* Ra2CuV2F12 (space group P1): r²SCAN+U energy above hull (E_hull) 0.0 meV atom⁻¹, ρ 5.83 g/cm3, spin-orbit-corrected formation energy per atom -3.346 eV/atom